Simulation summary

| Compound | Space group | System | Method | E_vac − E_CBM [eV] |
|---|---|---|---|---|
| Ca2Fe7O11 | C2/m | (1 1 -1) face, CaFeO2 termination above O, from the bulk band edges | r²SCAN | 2.38 |
| ordered Mg0.25Cd0.75Te | I-42m | (1 1 0) face, MgCdTe2 termination above Cd2Te2, from the bulk band edges | HSE06 | 3.88 |